- α-cristobalite SiO2(101) with 4.9 single silanols per nm², band of the Si-O stretch of OH bonded to Si (mixed with the bend of OH bonded to Si; one mode per cell) at the reacting site after the step O-HfCl3* + H2O → O-HfCl2(OH)* + HCl (earlier: HfCl4 binds at O-H and loses Cl as HCl), 1.6 nm² cell: PBEsol (remark: not checked against measurements; the product may have lower forms; rough, from few k-points) per-cell infrared absorption intensity summed over x and y in the surface plane 40 km/mol
- (2×1)-reconstructed Si(100) surface with each dimer capped by one NH₂ and one H and all NH₂ on the same side of the row, band of the bend of NH bonded to two Si (the higher in wavenumber of 2 such; one mode per cell) at the reacting site after the step N-H* + SiMe3(NMe2) → N-SiMe3* + HNMe2, cell covering 1.2 square nanometres: PBEsol (remark: not checked against measurements; the product may have lower forms) surface-normal component of the infrared intensity per cell 60 km/mol
- β-Si₃N₄(0001) covered with NH₂ (6.0 nm⁻²) and NH (6.0 nm⁻²), band of the wag of CH2 bonded to C and N (mixed with the umbrella of CH3 bonded to C; 2 modes per cell) at the reacting site after the step N-H* + Hf(NEtMe)4 → N-Hf(NEtMe)3* + HNEtMe, cell covering 1.5 square nanometres: r2SCAN+rVV10 (remark: not checked against measurements; the product may have lower forms) surface-normal component of the infrared intensity per cell 0.9 km/mol